r2SCAN predicts that Mg4AuGa3 in P4/mmm has a quadrupole coupling size (Au) of 35.6 MHz and a highest NQR line (Au) of 17.8 MHz.

r2SCAN predicts that Ca2IrCu in P4/mmm has a quadrupole coupling size (Ir) of 263 MHz and a highest NQR line (Ir) of 132 MHz.

r2SCAN predicts that LaIrGe2 in No. 63 has a quadrupole coupling size (Ir) of 79.6 MHz and a highest NQR line (Ir) of 43.0 MHz.

r2SCAN predicts that NiPd4Au in No. 47 has a quadrupole coupling size (Au) of 35.7 MHz and a highest NQR line (Au) of 19.0 MHz.

r2SCAN predicts that Sc2MgIr4Al in No. 123 has a quadrupole coupling size (Ir) of 58.0 MHz and a highest NQR line (Ir) of 31.6 MHz.

r2SCAN predicts that Zr3NiIr2Ga2Al in No. 38 has a quadrupole coupling size (Ir) of 837 MHz and a highest NQR line (Ir) of 420 MHz.

r2SCAN gives MgIrGe in No. 189 a quadrupole coupling size (Ir) of 409 MHz and a highest NQR line (Ir) of 204 MHz.

r2SCAN predicts that Na4LiOsO6 in C2/m has a quadrupole coupling size (Os) of 205 MHz and a highest NQR line (Os) of 108 MHz.

r²SCAN+rVV10 gives NaAuH3 in No. 2 a quadrupole coupling size (Au) of 1160 MHz and a highest NQR line (Au) of 580 MHz.

r²SCAN+rVV10 predicts that BaHgPaCl6 in No. 163 has a quadrupole coupling size (Hg) of 14.7 MHz and a highest NQR line (Hg) of 7.33 MHz.

r2SCAN predicts that AcNpPO2 in No. 63 has a quadrupole coupling size (O) of 0.293 MHz and a highest NQR line (O) of 0.086 MHz.

r2SCAN gives La2IrPt3Sn4 in P-4m2 a quadrupole coupling size (Ir) of 235 MHz and a highest NQR line (Ir) of 117 MHz.

r2SCAN gives Ni2RuIr in No. 119 a quadrupole coupling size (Ir) of 56.5 MHz and a highest NQR line (Ir) of 28.3 MHz.

r²SCAN+rVV10 gives RbHgSnTe3 in No. 63 a quadrupole coupling size (Hg) of 116 MHz and a highest NQR line (Hg) of 62.1 MHz.

r²SCAN+rVV10 predicts that RbHgInI4 in No. 12 has a quadrupole coupling size (Hg) of 38.1 MHz and a highest NQR line (Hg) of 19.1 MHz.

r2SCAN predicts that CaAu2Zn5 in No. 71 has a quadrupole coupling size (Au) of 221 MHz and a highest NQR line (Au) of 122 MHz.

r2SCAN gives Nb5VIr2 in No. 115 a quadrupole coupling size (Ir) of 44.4 MHz and a highest NQR line (Ir) of 25.5 MHz.

r2SCAN gives La2Ru3IrGe4 in No. 115 a quadrupole coupling size (Ir) of 116 MHz and a highest NQR line (Ir) of 58.2 MHz.

r2SCAN predicts that Ti3Mo2Ir in No. 65 has a quadrupole coupling size (Ir) of 382 MHz and a highest NQR line (Ir) of 192 MHz.

r2SCAN gives CuAuIn in Imma a quadrupole coupling size (Au) of 371 MHz, a highest NQR line (Au) of 186 MHz and a field gradient's asymmetry (In) of 0.10.

r²SCAN+rVV10 gives BaAuSb2 in No. 63 a quadrupole coupling size (Au) of 85.9 MHz and a highest NQR line (Au) of 43.2 MHz.

r2SCAN predicts that CaMgAu4 in No. 191 has a quadrupole coupling size (Au) of 272 MHz and a highest NQR line (Au) of 136 MHz.

r²SCAN+rVV10 predicts that C20H12Cl2HgN2 in No. 13 has a quadrupole coupling size (Hg) of 294 MHz and a highest NQR line (Hg) of 149 MHz.

r2SCAN gives Ti3Au2In3 in No. 189 a quadrupole coupling size (Au) of 13.0 MHz and a highest NQR line (Au) of 7.31 MHz.

r2SCAN gives Y2NiIrIn4 in Amm2 a quadrupole coupling size (Ir) of 132 MHz and a highest NQR line (Ir) of 72.5 MHz.

r2SCAN predicts that NiIr in No. 12 has a quadrupole coupling size (Ir) of 125 MHz and a highest NQR line (Ir) of 63.6 MHz.

r2SCAN predicts that Y2NiIrAl4 in Amm2 has a quadrupole coupling size (Ir) of 37.1 MHz and a highest NQR line (Ir) of 20.4 MHz.

r2SCAN predicts that V3Ir2Ga3 in P-62m has a quadrupole coupling size (Ir) of 223 MHz and a highest NQR line (Ir) of 112 MHz.

r2SCAN gives HfAuB in No. 63 a quadrupole coupling size (Au) of 129 MHz, a highest NQR line (Au) of 65.9 MHz and a field gradient's asymmetry (B) of 0.18.

r2SCAN gives Zr2CoAu in No. 38 a quadrupole coupling size (Au) of 480 MHz and a highest NQR line (Au) of 240 MHz.

r2SCAN predicts that PdAu2Bi in No. 59 has a quadrupole coupling size (Au) of 162 MHz and a highest NQR line (Au) of 81.8 MHz.

r2SCAN gives MnAu2Zn3 in No. 65 a quadrupole coupling size (Au) of 119 MHz and a highest NQR line (Au) of 60.6 MHz.